Simulation summary

rhombohedral InBNSb [R3m, #160]
functional: PET-MAD-S 1.6 (machine-learned potential)
formation enthalpy: 0.0 eV per atom